Calculated properties

When AuF6GaNa2 (C2/m) ((100) biaxial strain, ε_∥ = +1%, ε_⊥ = 0) is calculated with PBEsol (remark: doubtful), the harmonic average of the effective mass of holes over crystal directions is 4.955 mₑ. We ran r²SCAN on MgMn2O6Si (R3) (remark: not the ground state) and found that its harmonic average of the effective mass of holes over crystal directions is 1.442 mₑ and its largest local magnetic moment (spin contribution) is 4.411 μB. When O2Rb5RhTe (P4/mmm) is calculated with PBEsol (remark: doubtful), the harmonic average of the effective mass of holes over crystal directions is 3.356 mₑ. We ran TASK on Cl4H2Sn2 (P21/c) (remark: doubtful) and found that its harmonic average of the effective mass of holes over crystal directions is 2.767 mₑ. When CdO2Sn (Pmm2) (under an applied pressure of 4 GPa) is calculated with r²SCAN, the harmonic average of the effective mass of holes over crystal directions is 0.378 mₑ. We ran r²SCAN on Cd3Y2O6 (R3m) (on the lattice of Mg3Y2O6) and found that its harmonic average of the effective mass of holes over crystal directions is 0.962 mₑ. We ran r²SCAN on Cs2F5KOZr (I4mm) (remark: doubtful) and found that its harmonic average of the effective mass of holes over crystal directions is 5.006 mₑ. When Na2SnTe3 (Cmc21) is calculated with r²SCAN, the harmonic average of the effective mass of holes over crystal directions is 0.447 mₑ. When LiMgBN2 (I-4m2) is calculated with r²SCAN, the harmonic average of the effective mass of holes over crystal directions is 1.174 mₑ, the isotropic shear modulus μ (Hill approximation) is 25.56 GPa, the Young's modulus (Voigt–Reuss–Hill average) is 69.82 GPa, the single-crystal elastic constant C11 is 120.6 GPa and the single-crystal elastic constant C12 is 53.96 GPa. When AlLaO6W (P312) is calculated with GAM (remark: doubtful), the harmonic average of the effective mass of holes over crystal directions is 2.338 mₑ. When Sn2SSeTe2 (P2) is calculated with HLE17, the harmonic average of the effective mass of holes over crystal directions is 0.337 mₑ and the median of the optical transition energies is 1.858 eV. When AgAlInLiS4 (I-4) (shear strain of +0.75% between the [001] and [100] directions) is calculated with PBEsol (remark: doubtful), the harmonic average of the effective mass of holes over crystal directions is 0.807 mₑ. We ran r²SCAN on Hg2InLiS2Se2 (P-4) (+1% (001) biaxial strain) and found that its harmonic average of the effective mass of holes over crystal directions is 0.344 mₑ, its elastic strain energy is 0.639 meV/atom and its average in-plane normal stress (+ tensile, − compressive) is 0.429 GPa. We ran BLYP on Ge3H3O6Sc (R3m) (under an applied pressure of 6 GPa) and found that its harmonic average of the effective mass of holes over crystal directions is 3.567 mₑ. When C2H5F6N2Bi (P21/c) (on the lattice of C2H5F6N2Sb) is calculated with LDA (remark: doubtful), the harmonic average of the effective mass of holes over crystal directions is 7.816 mₑ. We ran rVV10 on C3H5N9 (P-1) (remark: doubtful) and found that its harmonic average of the effective mass of holes over crystal directions is 5.437 mₑ.